Calculated properties

According to harmonic transition-state theory on rev-vdW-DF2, the reaction Ru(chd)(CO)3* + O* → Ru(cyclo[CH2CHCHCHCHCH])(CO)3* + OH* on Ru(10-11) (chd: 1,3-cyclohexadiene) (remark: this method missed its lab check on barriers; an adsorbate's ring lies on the surface, and has nearly left its metal; a lower path, on which other bonds change too, may exist) has a log10 kb (s⁻¹ per site, unit coverages) at 300 °C of -2.3.